Computed values

Nb12WO33 (C2) by G0W0 with spin-orbit coupling => calculated bandgap 3.62 eV
MnAl12 (Im-3) by DFT (r2SCAN) => largest atomic magnetic moment 2.09 Bohr magnetons, magnetisation μ0M 0.00 T, modulus of the electron spin polarization P(EF) 0.00 %, E(lowest non-FM order) − E(FM) -97 meV per magnetic atom
tetragonal Li2ZnSnO4 (I-4m2, tetragonal), (100) face by PET-MAD => MLIP molecular adsorption energy of NH3 (MLIP-relaxed structures) -0.88 eV
La7LuTi8Sb8O48 (P312) by hybrid DFT (HSE06) => magnetization M 0.00 Bohr magnetons per atom
rhombohedral Na2AgGdBr6 (R-3, rhombohedral) by r2SCAN+rVV10 => bulk modulus B0 21 GPa
tetragonal TlCu4S3 (P4/mmm, tetragonal) by DFT (PBEsol) => formation enthalpy -0.23 eV/atom
tetragonal ZrNiAu (I4mm, tetragonal) by DFT (r2SCAN) => magnetization M 0.00 Bohr magnetons per atom
triclinic Fe3Al3Sn2 (P-1, triclinic), (01-1) face by DFT (r2SCAN) => work function Φ 4.31 eV